We ran GW (G0W0 from PBE) on Pb$_{2}$AlTaO$_{6}$ in #123 and found that its calculated bandgap energy is 2.85 eV.

We ran optB88-vdW on lanthanum hexaboride in #221 and found that its Poisson's ratio from the Hill-averaged bulk and shear moduli is 0.204, its isotropic aggregate V$_{P}$ is 8.555 km/s, its speed of sound (shear waves, polycrystal) is 5.216 km/s and its Debye temperature from elastic constants is 788.7 K. As measured, it has a Poisson's ratio of 0.2 and a Debye temperature of 710 K (diffraction, x-ray).

We ran DFT-PBEsol on a sheet of NiO2 (-1.5% biaxial strain in its plane) and found that its min. optical phonon freq. at Γ (imag. as negative) is 509.0 1/cm.

When Ga$_{5}$AlP$_{6}$ in #21 (under biaxial strain of -1.2% in the (001) plane) is calculated with GLLB-SC, the calculated bandgap energy is 2.43 eV.

When ScGaO$_{3}$ in #221 is calculated with DFT-PBEsol, the electronic density of states near the Fermi level (within about 0.2 eV) is 0.964 states/eV per atom, the polycrystalline shear modulus in the Voigt-Reuss-Hill approximation is 17.94 GPa, the Young's modulus (Voigt–Reuss–Hill average) is 51.26 GPa, the second-order elastic constant C$_{11}$ is 231.2 GPa, the second-order elastic constant C$_{12}$ is 64.80 GPa and the second-order elastic constant C$_{44}$ is 1.16 GPa.

When L12 NbIr$_{3}$ is calculated with DFT-PBE, the bulk modulus K is 315 GPa.

We ran DFT-r2SCAN on V2PBr in Amm2 and found that its highest spin magnetic moment among all atomic sites is 1.958 μB.

When Li$_{2}$AlGa$_{2}$As in #156 is calculated with DFT-PBEsol, the calculated bandgap energy is 0.00 eV.

When GaBP$_{2}$ in #160 (under biaxial strain of +1.6% in the (0001) plane) is calculated with PET-OMat-S (machine-learned potential), the mean atomic volume is 16.5 Å³/atom.

We ran DFT-r2SCAN on La$_{2}$FeAlO$_{6}$ in #123 (remark: doubtful) and found that its enthalpy of formation is -3.14 eV/atom.

We ran PET-OMAD-S (machine-learned potential) on Sc$_{2}$B$_{3}$N$_{5}$ in #160 and found that its min. optical phonon freq. at Γ (imag. as negative) is -203.5 1/cm.

When Pb$_{2}$SbBr in #156 (lattice parameters set to Pb$_{2}$SbI values) is calculated with PET-MAD-S 1.6 (machine-learned potential) (remark: without LO-TO splitting), the highest Γ-point phonon frequency is 125 1/cm.